Within r²SCAN, LiAg3Ti2O6 (C2/m, monoclinic) is found to have a net magnetic moment μ of 0.00 μB per atom. Within r²SCAN, ErS2 (P-62m) (remark: 4f moments left out) is found to have a net magnetic moment μ of 0.00 μB per atom. Within r²SCAN, NbPtBe (P-62m, hexagonal) is found to have a net magnetic moment μ of 0.00 μB per atom. RbZnInP2 (C2/m, monoclinic) was studied in r²SCAN, where its net magnetic moment μ equals 0.00 μB per atom.